Calculated properties

* YHf$_{2}$N$_{3}$ (#186): DFT (r2SCAN) net moment 0.00 μB per atom
* MgCd$_{2}$S$_{3}$ (#36): PBEsol, with HSE06's band energies ambipolar mobility 31.9 cm²/(V s)
* Cu$_{3}$PSe$_{2}$S$_{2}$ (#5), temperature: 300: Boltzmann equation in the hybrid HSE06 mean lattice thermal conductivity at 300 K by the Boltzmann equation in HSE06 2.24 W/(m K), lattice thermal conductivity in its worst direction at 300 K by the Boltzmann equation in HSE06 1.91 W/(m K), ratio of the best direction's lattice thermal conductivity to the worst's at 300 K by the Boltzmann equation in HSE06 1.36, mean width of the phonons, as a share of their frequency, at 300 K by the Boltzmann equation in HSE06 4.82 %, share of the lattice thermal conductivity that is tunnelling between modes at 300 K by the Boltzmann equation in HSE06 5.68 %
* Ag$_{3}$Au$_{2}$ (#2), (122) surface plane: DFT (r2SCAN) work function 4.68 eV
* BaCuSiTe$_{3}$ (#7): DFT (r2SCAN) net moment 0.00 μB per atom
* Lu$_{2}$Y (#166): r2SCAN, intrinsic part, bands filled at 300 K (remark: without its moments) spin Hall conductivity in r2SCAN with the spin along its own flow 246 ħ/e S/cm, spin Hall conductivity in r2SCAN 185 ħ/e S/cm
* Ba3MoO6 (P21/c): DFT (r2SCAN) energy of formation -2.80 eV per atom
* beta-MoB: G0W0 from r2SCAN lifetime of electrons at 2 eV by G0W0 7.1 fs, inelastic mean free path of electrons at 2 eV by G0W0 2.9 nm, inelastic mean free path of electrons at 5 eV by G0W0 1.0 nm, lifetime of holes at 2 eV by G0W0 9.7 fs, inelastic mean free path of holes at 2 eV by G0W0 5.1 nm
* Ga2GeTe (I-42d): DFT (r2SCAN) energy of formation -0.24 eV per atom
* Bi$_{3}$Al$_{5}$O$_{12}$ (#230): DFT (r2SCAN) net moment 0.00 μB per atom
* TlMn2Cl6 (P-31m): r2SCAN+U+rVV10 energy of formation -1.38 eV per atom
* Ag$_{2}$HgGeTeS$_{3}$ (#1), element: Ge: r2SCAN+rVV10, harmonic root-mean-square displacement of Ge along one axis at 298 K by r2SCAN with dispersion forces 0.1155 Å